Calculations on a K substitutional on Ba in BaSi2 (P6/mmm) (1 in every 12 substituted) with r2SCAN+SOC yield a near-Fermi-level density of states (DOS, window half-width ≈ 0.4 eV) of 0.521 states/eV per atom.